The (101) surface of Cd₂Cu₄Ca [I4/mmm, #139] was studied in r²SCAN, where its specific surface energy equals 0.93 J/m^2.
Within r2SCAN+rVV10, the (0001) surface of PtSnS4 [R-3m] is found to have a specific surface energy of 0.15 J/m^2.
The (001) surface of γ-CuTi [P4/nmm, #129] was studied in r²SCAN, where its specific surface energy equals 2.02 J/m^2.
Within r2SCAN+rVV10, the (10-10) surface of cinnabar HgTe [P3121] is found to have a specific surface energy of 0.29 J/m^2.
Within r²SCAN, the (010) surface of Sc₄Lu₂SiS₅ [Cmcm, #63] is found to have a specific surface energy of 0.98 J/m^2.
Within r²SCAN, the (101̄3) surface of Tc₂Cr₃C₄ [P6₃/mmc, #194] (no spin) is found to have a specific surface energy of 3.38 J/m^2.
Within r²SCAN, the (111) surface of ThPd₆O₈ [Fm3̄m, #225] is found to have a specific surface energy of 1.68 J/m^2.
Within r²SCAN, the (221) surface of GaIn₈Ag₃ [Pm3̄m, #221] is found to have a specific surface energy of 0.60 J/m^2.
Within r²SCAN, the (112) surface of MnCrV₂Si [Cm, #8] is found to have a specific surface energy of 2.39 J/m^2.
Within r2SCAN+rVV10, the (331) surface of NbMnTe [F4̄3m, #216] (no spin) (remark: may be polar) is found to have a specific surface energy of 2.10 J/m^2.
Within r²SCAN, the (332) surface of Au₃Ge₂Si₃P₆ [I4̄3m, #217] (remark: may be polar) is found to have a specific surface energy of 0.92 J/m^2.
The (110) surface of chalcopyrite ZnSiSb₂ was studied in r²SCAN, where its specific surface energy equals 0.62 J/m^2.
The (111̄) surface of TaTiB₂ [P2₁/m, #11] was studied in r²SCAN, where its specific surface energy equals 3.49 J/m^2.
Within r²SCAN, the (001) surface of Al₃Te₅ [P2₁, #4] (remark: perhaps lowered by a distortion) is found to have a specific surface energy of 0.22 J/m^2.
The (001) surface of β-FeP₄ [C2/c, #15] (no spin) was studied in r²SCAN (remark: may be polar), where its specific surface energy equals 1.06 J/m^2.
Within r²SCAN, the (21̄1̄1) surface of Bi₂SrO₆ [P3̄1m, #162] is found to have a specific surface energy of 0.82 J/m^2.
Within r²SCAN, the (103) surface of Be₃Ru [P2₁/c, #14] is found to have a specific surface energy of 2.82 J/m^2.
The (510) surface of ordered AlAs₀.₂P₀.₈ [Cmc2₁, #36] was studied in r2SCAN+rVV10, where its specific surface energy equals 1.01 J/m^2.
Within r²SCAN, the (101) surface of TiNi₇Li₃O₁₁ [P1, #1] (remark: may be polar) is found to have a specific surface energy of 1.39 J/m^2.
Within r²SCAN, the (101̄4) surface of LaGaB₂O₆ [R3̄, #148] is found to have a specific surface energy of 0.69 J/m^2.
The (212) surface of Ag₂Mg₅Sb₄ [P4̄2m, #111] was studied in r²SCAN, where its specific surface energy equals 0.43 J/m^2.
Within r²SCAN, the (101) surface of NiLuSi [Pnma, #62] (no spin) is found to have a specific surface energy of 1.40 J/m^2.
The (321) surface of Rh3Ga7 [Im-3m] was studied in r²SCAN, where its specific surface energy equals 1.07 J/m^2.
Within r²SCAN, the (112) surface of Cu₄Si₅S₈ [I4̄m2, #119] is found to have a specific surface energy of 0.47 J/m^2.
Within r²SCAN, the (012) surface of Ta₃BiO₁₀ [Pmm2, #25] (remark: may be polar) is found to have a specific surface energy of 0.81 J/m^2.
The (0001) surface of SiBCP [P3m1, #156] was studied in r²SCAN (remark: may be polar), where its specific surface energy equals 2.75 J/m^2.
The (001) surface of Mo₃NbN [P4/nmm, #129] was studied in r²SCAN, where its specific surface energy equals 1.40 J/m^2.
The (100) surface of Zn₃CdMg₂Sr₃Sb₆ [Pnma, #62] was studied in r²SCAN (remark: may be polar), where its specific surface energy equals 0.52 J/m^2.
The (110) surface of Sr2MgTeO6 [C2/m] was studied in r²SCAN, where its specific surface energy equals 1.41 J/m^2.
The (103) surface of YB₂C₂ [I4/mcm, #140] was studied in r²SCAN, where its specific surface energy equals 1.87 J/m^2.
The (211) surface of Ta13Nb2 [P42/mnm] was studied in r²SCAN, where its specific surface energy equals 2.84 J/m^2.
Within r2SCAN+rVV10, the (11-20) surface of BiSb [R3m] is found to have a specific surface energy of 0.66 J/m^2.